Calculated properties

## Rb2K2PdO4 (C2/m)
r2SCAN meta-GGA results
electron mass in a direction 12° away from the perpendicular to the b–c plane: 12 m₀
electron mass parallel to the b-axis: 23 m₀
effective electron mass at 12° to the c direction: 27 m₀

## MgKP3O9 (R3, no. 146)
r2SCAN meta-GGA results
in-plane (ab) electron effective mass: 0.58 m₀
c-axis electron effective mass: 0.54 m₀

## NpLiRbS3 (Cmcm, no. 63)
r2SCAN+rVV10 results
electron effective mass along a: 5.0 m₀
c-axis electron effective mass: 14 m₀

## Ag2BaS2 (Pnma, no. 62)
r2SCAN meta-GGA results
electron mass parallel to the b-axis: 0.21 m₀
c-axis electron effective mass: 0.30 m₀
electron effective mass along a: 0.32 m₀

## SnKCsO3 (C2/c, no. 15)
r2SCAN meta-GGA results
effective electron mass at 3° to the c direction: 0.38 m₀
electron mass parallel to the b-axis: 0.45 m₀
electron mass in a direction 3° away from the perpendicular to the b–c plane: 0.53 m₀

## TlCrPa2O8 (Cmmm)
r2SCAN meta-GGA results
electron mass parallel to the b-axis: 0.55 m₀
electron effective mass along a: 1.0 m₀
c-axis electron effective mass: 1.3 m₀

## LiMoO6P (P21/c, no. 14)
r2SCAN meta-GGA results
electron effective mass along a direction 6° from [100]: 4.0 m₀
electron mass parallel to the b-axis: 7.2 m₀
electron effective mass at 6° from the normal to the ab plane: 29 m₀

## C4H5N3BrCl (P-1)
r2SCAN+rVV10 results
me* (20° from [111]): 3.1 m₀
me* (9° from [01−1]): 7.2 m₀
electron effective mass along a direction 5° from [100]: 18 m₀

## Au2PdF6 (P-1, no. 2)
r2SCAN+rVV10 results
me* (3° from [1−1−1]): 0.76 m₀
effective electron mass at 25° to the b* axis: 3.2 m₀
me* (23° from [101]): 12 m₀

## Ce2ZrSe5 (Pnma)
r2SCAN meta-GGA results
electron mass parallel to the b-axis: 0.91 m₀
c-axis electron effective mass: 1.4 m₀
electron effective mass along a: 1.8 m₀

## ThLi2Rb2Se4 (C2/m, no. 12)
r2SCAN+rVV10 results
electron mass parallel to the b-axis: 0.56 m₀
c-axis electron effective mass: 0.67 m₀

## brown phase CuNd2BaO5
r2SCAN meta-GGA results
in-plane (ab) electron effective mass: 11 m₀
c-axis electron effective mass: 6.6 m₀